## BiSbTe3, sheet, -3% biaxial strain in its plane
HSE06@PBE results
remark: doubtful: the step to a band edge, which was taken from another method's bands, may not hold here
valence band maximum below the vacuum level: 4.79 eV

## SnGeS$_{2}$, 2D sheet, in the unit cell of SnGeSe$_{2}$
LDA results
remark: doubtful
valence band maximum below the vacuum level: 5.04 eV

## MoSTe, 2D sheet, uniaxial strain of +2% parallel to the shortest primitive vector, no Poisson relaxation
HSE06@PBE results
remark: doubtful
valence band maximum below the vacuum level: 5.95 eV

## PtSSe, 2D sheet, in the unit cell of SnSSe
LDA results
remark: doubtful
valence band maximum below the vacuum level: 6.45 eV